{"compound": "amorphous Hf85Sc15 oxynitride with 50% N", "method": "r2SCAN+rVV10", "remark": "a learned potential made the glass; this method failed its lab check; its conductivities tend to be low", "Allen-Feldman thermal conductivity (600 K) [W/(m K)]": 0.943}
{"compound": "amorphous SiN1.333", "system": "C-on-N substitution (C_N), site average", "method": "HSE", "remark": "this method failed its lab check in oxides; a learned potential made the glass; only 3 of 6 sites gave a value", "effective correlation energy U (charge +1) [eV]": 1.81}